First-principles data

Calculations on a neutral Se monovacancy (next to 1 Cu, 2 Sc and 1 Zr) in ScCuZrSe₄ (Imma) (periodic cell with 28 atoms) with hybrid DFT (HSE06) (remark: doubtful) yield a total spin magnetic moment of the cell of 0.500 μ_B and a largest local magnetic moment (spin contribution) of 0.087 μ_B.
Calculations on an In dopant on a Ge site (3-fold site) in ordered HfGe₁.₅Si₀.₅N₄ (Cm) (on 1 of 6 sublattice sites) with BLYP (remark: doubtful: the moment doesn't fit the electron count, so bands are partly filled on this k-mesh) yield a total spin magnetic moment of the cell of 0.875 μ_B and a largest local magnetic moment (spin contribution) of 0.093 μ_B.
With DFT (LDA), we obtain for Cu substituting for Mg in MgAgCl3 (P-31m) (1 in 6) a total spin magnetic moment of the cell of 1 μ_B and a largest local magnetic moment (spin contribution) of 0.427 μ_B.
Calculations on Li₁₇CoO₁₈ (C2) (intermediate pair) with r2SCAN+rVV10 yield a total spin magnetic moment of the cell of 8 μ_B and a largest local magnetic moment (spin contribution) of 2.634 μ_B.
With DFT (LDA), we obtain for Pb substituting for In in InGaZnO4 (R3m) (1 in 4) (remark: doubtful: the k-mesh, or the interpolation on it, may be too coarse) a total spin magnetic moment of the cell of 0.124 μ_B and a largest local magnetic moment (spin contribution) of 0.029 μ_B.
With DFT (r2SCAN), we obtain for a neutral Sr monovacancy in LiSr₂AgO₄ (P4/mmm) (periodic cell with 32 atoms) a total spin magnetic moment of the cell of 2 μ_B and a largest local magnetic moment (spin contribution) of 0.147 μ_B.
Calculations on a Nb dopant on a Si site in wurtzite-stannite copper zinc silicon sulfide (on 1 of 4 sublattice sites) with DFT (r2SCAN) yield a total spin magnetic moment of the cell of 1 μ_B and a largest local magnetic moment (spin contribution) of 0.641 μ_B.
Calculations on a Cr dopant on a Ni site in nickel tantalate (P4₂/mnm) (doped with 25% chromium) with DFT (r2SCAN) (remark: doubtful: the moment doesn't fit the electron count, so bands are partly filled on this k-mesh) yield a total spin magnetic moment of the cell of 8.667 μ_B and a largest local magnetic moment (spin contribution) of 2.752 μ_B.
With r2SCAN+D3(BJ), we obtain for a neutral Nb monovacancy in BaSnNb₂O₈ (P-1) (periodic cell with 36 atoms) a total spin magnetic moment of the cell of 1 μ_B and a largest local magnetic moment (spin contribution) of 0.310 μ_B.
With r2SCAN+rVV10, we obtain for a Ni dopant on a Bi site in tetragonal scheelite BVO (on 1 of 4 sublattice sites) (remark: doubtful: the moment doesn't fit the electron count, so bands are partly filled on this k-mesh) a total spin magnetic moment of the cell of 2.582 μ_B and a largest local magnetic moment (spin contribution) of 1.690 μ_B.
With DFT (r2SCAN), we obtain for neutral interstitial H in TlMnAlF₆ (P312) (periodic cell with 27 atoms) a total spin magnetic moment of the cell of 14 μ_B and a largest local magnetic moment (spin contribution) of 4.439 μ_B.
With r2SCAN+rVV10, we obtain for a Ge dopant on a Bi site in Zn₂BiVO₆ (P-1) (on 1 of 4 sublattice sites) a total spin magnetic moment of the cell of 1 μ_B and a largest local magnetic moment (spin contribution) of 0.167 μ_B.
Calculations on a Ce dopant on a vanadium site in palmierite-type strontium orthovanadate (on 1 of 4 sublattice sites) with DFT (r2SCAN) (remark: doubtful) yield a total spin magnetic moment of the cell of 0.125 μ_B and a largest local magnetic moment (spin contribution) of 0.033 μ_B.
With r2SCAN+D3(BJ), we obtain for a neutral Ga monovacancy (site 1 of 3) in ordered CuGa₀.₇₅Al₀.₂₅O₂ (P2/m) (periodic cell with 32 atoms) a total spin magnetic moment of the cell of 3 μ_B and a largest local magnetic moment (spin contribution) of 0.230 μ_B.
With WC, we obtain for a neutral H interstitial in hexagonal LaH₃O₃ (periodic cell with 28 atoms) a total spin magnetic moment of the cell of 0.999 μ_B and a largest local magnetic moment (spin contribution) of 0.096 μ_B.
With HISS, we obtain for a S dopant on an O site (next to 6 Mg) in Mg₆MnFeO₈ (P4/mmm) (on 1 of 16 sublattice sites) a total spin magnetic moment of the cell of 2 μ_B and a largest local magnetic moment (spin contribution) of 4.430 μ_B.